crystal; space group; functional; shear modulus G [GPa]; Young's modulus [GPa]
SrGe(BO₃)₂; No. 148; DFT-r2SCAN; 63; 163